Simulation summary

Crystal	Case	Theory	Remark	Energetically most favourable coverage on a per-molecule basis, of 3.3 and 4.95 [molecules/nm²]
bare tetragonal SrTiO3(001), SrO-ended	ordered monolayer of the carboxylic acid C19H38O2 (R-COOH → RCOO* + H*, R = octadecyl, H* on a surface anion)	BEEF-vdW on rev-vdW-DF2 geometries	this kind of calculation missed its lab check	3.30